First-principles data

With r2SCAN+rVV10, we obtain for Rb3As7 (P2_1/m, no. 11) a formation energy of -0.4 eV per atom. Calculations on Mg3Ni4O8 (R-3m, no. 166) with PBE+U yield a formation energy of -1.8 eV per atom.